Within DFT-r2SCAN, a Zn atom (bonded to 4 O; 3.59 Å from the defect) at interstitial H (charge -1; as H on metal; nearest metals Ga at 1.6 Å, Zn at 1.7 Å, In at 2.9 Å, Zn at 3.0 Å and Zn at 3.5 Å) in InGaZnO4 in the amorphous state (remark: not checked against measurements; a learned potential made the glass; usually not the lowest form at this charge; includes a lasting rearrangement of the glass; without the cell's charged background, about 0.2 eV higher per unit of positive charge; with the core hole its sign may differ) is found to have an initial-state zinc 1s core-electron binding energy minus its mean value in the film without defects of 0.14 eV and a Zn 1s BE shift (initial state only, same atom, defective minus pristine) of -0.20 eV.